{"formula": "the second transition state in the aqueous cleavage of the Si-O bond of SiF3-OPO(OH)2 (a cluster model of phosphosilicate glass) by F⁻", "case": "3 further explicit waters, etchant at 1 mol/L, associative path; at this point: H transfer", "xc": "B3LYP-D4/C-PCM", "r(Si–O_leaving) [angstrom]": 1.690, "magnitude of the imaginary frequency ν‡ [cm^-1]": 563}